{"compound": "the gas-phase reaction SeI2 → SeI + I", "method": "PBE0-D3(BJ)", "remark": "spin-orbit coupling is treated only roughly", "bond strength as the dissociation enthalpy at T = 298 K [kJ mol⁻¹]": 150.4, "entropy change of the reaction at 298 K and 1 bar [J/(mol K)]": 114}
{"compound": "3C-carborundum", "method": "r2SCAN + Boltzmann transport (3- and 4-phonon and isotope scattering)", "remark": "only informally compared with measurements", "lattice contribution to the thermal conductivity at 200 K [W m-1 K-1]": 955, "lattice contribution to the thermal conductivity at 300 K [W m-1 K-1]": 505, "lattice contribution to the thermal conductivity at 400 K [W m-1 K-1]": 339, "lattice contribution to the thermal conductivity at 600 K [W m-1 K-1]": 205, "experimental value": "thermal conductivity = 4.9 W/(cm K) (β)"}